Simulation summary

Task: estimate the PBEsol + Landauer transport result for P substituting for Ru at the Σ5 (210)[001] symmetric tilt grain boundary in CsCl-type RuAl (2.51 solute atoms per nm²) (remark: the same calculation in r2SCAN missed its lab check on pure metals' clean boundaries; the solute changed the boundary's structure; may not be converged).
Answer: solute-induced increase in specific grain boundary resistance 0.81 fΩ m², area-normalized resistance 2.51 fΩ m², average electron reflection coefficient 77.1 % and G/A (Landauer) 0.3075 ×10¹⁵ S/m²

Task: estimate the PBEsol + Landauer transport result for the H-doped Σ9 (221)[1-10] symmetric tilt grain boundary in fcc Ir (interstitial site, solute coverage 2.25 atoms/nm²) (remark: the same calculation in r2SCAN missed its lab check on pure metals' clean boundaries; may not be converged).
Answer: solute-induced increase in specific grain boundary resistance 0.026 fΩ m², area-normalized resistance 0.636 fΩ m², average electron reflection coefficient 55.7 % and G/A (Landauer) 0.8755 ×10¹⁵ S/m²

Task: estimate the LAK + Landauer transport result for Ta on the Ni site at the Σ3 (111)[1-10] symmetric tilt grain boundary of CsCl-type NiAl (solute coverage 7.04 atoms/nm²) (remark: the same calculation in r2SCAN missed its lab check on pure metals' clean boundaries; the solute changed the boundary's structure; may not be converged).
Answer: solute-induced increase in specific grain boundary resistance 1.3 fΩ m², area-normalized resistance 2.02 fΩ m², average electron reflection coefficient 68.5 % and G/A (Landauer) 0.3389 ×10¹⁵ S/m²

Task: estimate the PBEsol + Landauer transport result for W solute at the Σ13(431)[-111] symmetric tilt grain boundary of fcc Cu (substitutional (Cu replaced), solute loading 1.02 atoms per nm²) (remark: the same calculation in r2SCAN missed its lab check on pure metals' clean boundaries; may not be converged).
Answer: solute-induced increase in specific grain boundary resistance 0.265 fΩ m², area-normalized resistance 0.406 fΩ m², average electron reflection coefficient 32.0 % and G/A (Landauer) 0.7878 ×10¹⁵ S/m²

Q: What does r2SCAN + Landauer transport give for C at the Σ3 (112)[1-10] symmetric tilt grain boundary (coherent twin) in bcc W (interstitial, 2.71 solute atoms per nm²) (remark: this method missed its lab check on pure metals' clean boundaries; may not be converged)?
A: The solute-induced increase in specific grain boundary resistance is 0.23 fΩ m², the area-normalized resistance is 1.23 fΩ m², the average electron reflection coefficient is 50.6 % and the G/A (Landauer) is 0.4133 ×10¹⁵ S/m².

Q: What does PBEsol + Landauer transport give for Al substituted on the Si site at the CoSi2 (fluorite) Σ3 (112)[1-10] symmetric tilt boundary (solute coverage 0.96 atoms/nm²) (remark: the same calculation in r2SCAN missed its lab check on pure metals' clean boundaries; may not be converged)?
A: The solute-induced increase in specific grain boundary resistance is 0.070 fΩ m², the area-normalized resistance is 1.67 fΩ m², the average electron reflection coefficient is 57.8 % and the G/A (Landauer) is 0.3450 ×10¹⁵ S/m².

Q: What does PBEsol + Landauer transport give for Ag at the (10-13)[1-210] symmetric tilt boundary in hexagonal close-packed Ru (substitutional (Ru replaced), solute loading 2.25 atoms per nm²) (remark: the same calculation in r2SCAN missed its lab check on pure metals' clean boundaries; may not be converged)?
A: The solute-induced increase in specific grain boundary resistance is 0.138 fΩ m², the area-normalized resistance is 0.458 fΩ m², the average electron reflection coefficient is 44.5 % and the G/A (Landauer) is 0.9710 ×10¹⁵ S/m².

Q: What does r2SCAN + Landauer transport give for the bcc-Mo Σ5 (001) twist grain boundary containing Zn (substitutional (Mo replaced), solute loading 2.01 atoms per nm²) (remark: this method missed its lab check on pure metals' clean boundaries; may not be converged)?
A: The solute-induced increase in specific grain boundary resistance is 0.060 fΩ m², the area-normalized resistance is 1.18 fΩ m², the average electron reflection coefficient is 59.3 % and the G/A (Landauer) is 0.5023 ×10¹⁵ S/m².

Task: estimate the r2SCAN + Landauer transport result for the Mo_Ni substitutional defect at the (011) twin boundary of MnP-type NiSi (solute coverage 1.51 atoms/nm²) (remark: this method missed its lab check on pure metals' clean boundaries; may not be converged).
Answer: solute-induced increase in specific grain boundary resistance 0.14 fΩ m², area-normalized resistance 1.98 fΩ m², average electron reflection coefficient 52.7 % and G/A (Landauer) 0.2662 ×10¹⁵ S/m²

Task: estimate the PBEsol + Landauer transport result for Mg substituting for Cu at the Σ5 (310)[001] symmetric tilt grain boundary in θ-CuAl2 (2.2 solute atoms per nm²) (remark: the same calculation in r2SCAN missed its lab check on pure metals' clean boundaries; may include another fault beside the boundary; may not be converged).
Answer: solute-induced increase in specific grain boundary resistance 0.084 fΩ m², area-normalized resistance 0.531 fΩ m², average electron reflection coefficient 33.7 % and G/A (Landauer) 0.6341 ×10¹⁵ S/m²

Q: What does r2SCAN + Landauer transport give for Cl at the Σ3 (111)[1-10] symmetric tilt grain boundary (coherent twin) in fcc Rh (substituting for Rh, 1.33 solute atoms per nm²) (remark: this method missed its lab check on pure metals' clean boundaries; may not be converged)?
A: The solute-induced increase in specific grain boundary resistance is 0.0818 fΩ m², the area-normalized resistance is 0.155 fΩ m², the average electron reflection coefficient is 25.6 % and the G/A (Landauer) is 1.646 ×10¹⁵ S/m².